DFT results

compound; space group; case; functional; bulk modulus [GPa]
Al8Ge; I4/mmm; -; DFT-LDA; 79
Ni4BGe; P4/mmm; using the Ni4BSi cell parameters; GGA-PBEsol; 247
cubic Laves phase HfFe2; -; -; PET-OMat-S (machine-learned potential); 114
YAgAl; P-6m2; -; r²SCAN; 79
ScMn2Al4; I4/mmm; using the ScMn2Ga4 cell parameters; MACE-MPA-0 (machine-learned potential); 79
W2Fe3As; P6_3/mmc; -; PET-OMat-S (machine-learned potential); 224
Cr3W2; C2/m; -; GGA-PBEsol; 291
Ti2FeCu9; P4/mmm; using the Ti2FeNi9 cell parameters; PET-OMat-S (machine-learned potential); 216
BeHg6Te7; R3; -; PET-OMAD-S (machine-learned potential); 42
BaZnAlGa2; Imm2; -; HSE; 51
Na2VS2F; C2/m; -; MACE-MPA-0 (machine-learned potential); 46
V4Au; Fmmm; -; PET-OMat-S (machine-learned potential); 170